Task: estimate the optB88-vdW//r²SCAN+rVV10 result for (1-ethyl-1,4-cyclohexadiene)(ethylbenzene)ruthenium adsorbed on a full inhibitor layer of acetylacetone (enol) (bound by Hacac + NH2* → C5H7O2* + NH3; 3.4 per nm²), less one molecule per cell, on amorphous Si3N4 with surface densities of 4.3 NH2 and 4.3 NH per nm² (slab cell with a surface area of 1.16 nm²) (remark: not checked against measurements; one patch of a glass that a learned potential made; the slab has a lower form).
Answer: energy change on adsorption of the intact molecule (negative if bound) -1.12 eV

Q: What does optB88-vdW//r²SCAN+rVV10 give for tricarbonyl(trimethylenemethane)ruthenium adsorbed on a full inhibitor layer of bis(dimethylamino)dimethylsilane (bound by SiMe2(NMe2)2 → SiC6H17N2* + ½ H2; 1.9 per nm²) on bare Ru(0001) slab (slab cell with a surface area of 1.57 nm²) (remark: not checked against measurements)?
A: The energy change on adsorption of the intact molecule (negative if bound) is -0.63 eV.

Task: estimate the HSE06-D3(BJ)//r²SCAN+rVV10 result for SiHCl3 adsorbed on amorphous SiO2 with a methylated surface, used as a model of SiOCH, having 2.8 Si-CH3 and 1.4 OH per square nanometer (slab cell with a surface area of 1.45 nm²) (remark: not checked against measurements; one patch of a glass that a learned potential made; the slab may have a lower form).
Answer: energy change on adsorption of the intact molecule (negative if bound) -0.63 eV

Q: What does rev-vdW-DF2//r²SCAN+rVV10 give for HfI4 adsorbed on a full inhibitor layer of pyridine (bound by pyridine → C5H4N* + ½ H2; 4.7 per nm²), less one molecule per cell, on bare W(110) slab (slab cell with a surface area of 1.48 nm²) (remark: not checked against measurements; it binds more strongly between the inhibitors)?
A: The energy change on adsorption of the intact molecule (negative if bound) is -0.93 eV.

Task: estimate the ωB97M-V//r²SCAN+rVV10 result for MoO2Cl2 adsorbed on a full inhibitor layer of hexamethyldisilazane (bound by SiMe3(NHSiMe3) + H* → SiC3H9* + SiC3H11N; 2.7 per nm²) on amorphous Al2O3 film surface with an areal OH density of 7.2/nm² (slab cell with a surface area of 1.11 nm²) (remark: not checked against measurements; one patch of a glass that a learned potential made; the slab has a lower form).
Answer: energy change on adsorption of the intact molecule (negative if bound) -0.62 eV

Task: estimate the optB88-vdW//r²SCAN+rVV10 result for RuO4 adsorbed on a full inhibitor layer of butylamine (bound by BuNH2 → C4H10N* + ½ H2; 6.1 per nm²), less one molecule per cell, on bare Cu(111) slab (slab cell with a surface area of 1.48 nm²) (remark: not checked against measurements).
Answer: energy change on adsorption of the intact molecule (negative if bound) -2.87 eV

Q: What does optB88-vdW//r²SCAN+rVV10 give for thiophene adsorbed on bare Mo(110) (1.12 nm² cell) (remark: not checked against measurements)?
A: The energy change on adsorption of the intact molecule (negative if bound) is -2.47 eV.

Task: estimate the r²SCAN+rVV10 result for tetrakis(dimethylamido)hafnium adsorbed on a full inhibitor layer of butanethiol (bound by BuSH + OH* → C4H9S* + H2O; 3.3 per nm²), less one molecule per cell, on amorphous HfO2 film surface with an areal OH density of 6.7/nm² (slab cell with a surface area of 1.19 nm²) (remark: not checked against measurements; one patch of a glass that a learned potential made).
Answer: energy change on adsorption of the intact molecule (negative if bound) -0.97 eV

Task: estimate the r²SCAN+rVV10 result for HfCl4 adsorbed on a full inhibitor layer of aniline (bound by aniline + OH* → C6H6N* + H2O; 3.6 per nm²), less one molecule per cell, on Co native oxide surface model: wurtzite CoO(0001), 5.7 OH/nm², all bridging (slab cell with a surface area of 1.40 nm²) (remark: not checked against measurements; includes a rearrangement of the surface).
Answer: energy change on adsorption of the intact molecule (negative if bound) -2.74 eV